First-principles data

Compound; Symmetry; Case; Theory; Electronic density of states near the Fermi level (within about 0.2 eV) [states/eV per atom]; Average Fermi velocity [10⁵ m/s]
tetragonal MoPd3; I4/mmm; in the unit cell of NbPd3; LDA (VWN); 0.810; 3.574